DFT results

| formula | space group | method | remark | net magnetization [μB per atom] |
|---|---|---|---|---|
| MnNbAl | P63/mmc | TM | - | 0.8 |
| Cu2NiPbO4 | P2/m | PBEsol+SOC | not the ground state | 0.2 |